Compound  Method  Barrier height for holes going from Ba₃MgNb₂O₉ to SiGe [eV]  Barrier height for electrons going from SiGe to Ba₃MgNb₂O₉ [eV]
film of P3̄m1 Ba₃MgNb₂O₉ (101̄2) on F4̄3m SiGe (110), coincidence cell 2  r²SCAN+rVV10 with HSE06 band edges  -3.93  -0.679